* reaction MoH(EtCp)2* → MoH(EtCp)* + (EtCp)* on Mo(110): optB88-vdW//rev-vdW-DF2 (remark: this method puts whole depositions too far uphill) reaction energy for separately adsorbed reactants and products -0.19 eV
* reaction RuO(dmbd)* → Ru(dmbd)* + O* on Ru(10-11), dmbd: 2,3-dimethylbutadiene: rev-vdW-DF2 (remark: this method puts whole depositions too far uphill) reaction energy for separately adsorbed reactants and products -0.23 eV